DFT results

* ordered AlSb0.5As0.5 (space group #122): HSE06 with spin-orbit coupling overall proportion of VBM spin polarization along one axis from HSE06 51 %, CBM spin splitting (HSE06) 0.000 meV, HSE06 k-linear spin-splitting coefficient at the CBM 0.01 eV Å, Rashba-like share of the spin pattern at the bottom of the conduction band (HSE06 hybrid functional) 0.00 %, valley splitting at the valence band maximum (HSE06) 0.000 meV, HSE06 lowest direct band gap minus fundamental band gap, both including spin–orbit coupling 0.00 eV
* MgHg2Se3 (space group #44): HSE06 with spin-orbit coupling overall proportion of VBM spin polarization along one axis from HSE06 60 %, CBM spin splitting (HSE06) 0.000 meV, HSE06 k-linear spin-splitting coefficient at the CBM 0.05 eV Å, Rashba-like share of the spin pattern at the bottom of the conduction band (HSE06 hybrid functional) 13 %, uniaxial spin fraction at the CB edge (HSE06) 84 %, HSE06 overall share of conduction-band-edge spins along a single axis 84 %